Computed values

With SevenNet-l3i5 (machine-learned potential), we obtain for the Ba-Mn-Au compound BaMnAu2 (P4/mmm) a volume of 24.0 Å³/atom.
Calculations on LaNbS4 (Cm) with DFT (PBE) (remark: doubtful) yield a density of states within about 0.2 eV of the Fermi level of 0.289 states/eV per atom.
Calculations on molybdenum rhenium sulfide (MoReS4) (P-6m2) with rev-vdW-DF2 yield an energy of formation of -0.71 eV/atom.
Calculations on indium gallium selenide (In3GaSe4) (P3m1) (+1% equibiaxial strain in (0001)) with PBE+D3(BJ) yield a lattice constant a of 3.994 Å, a lattice constant c of 16.45 Å, a density of 5.335 g/cm³, a mean distance to the nearest neighbour of 2.620 Å, a shortest distance from In to its first shell of neighbours of 2.621 Å and a longest distance from In to its first shell of neighbours of 2.783 Å.
Calculations on zinc-blende ZnS (F-43m) (-1% biaxial strain in the (111) plane) with WC yield a calculated band gap of 2.26 eV. When unstrained ZnS (sphalerite, F-43m) is measured, the band gap is 3.6 eV (at Γ).
With DFT (PBE), we obtain for barium iron hafnium oxide (BaFe2HfO6) (R3) a volume of 12.7 Å³/atom.
With PET-MAD-S 1.6 (machine-learned potential), we obtain for CsCdF2I (Pmmm) (remark: without LO-TO splitting) a top optical phonon of 340 cm-1.
Calculations on PbGe3O8 (Cmmm) with DFT (PBE) yield a shear modulus (Hill average) of 85.81 GPa and a Young's modulus (Hill average) of 219.9 GPa.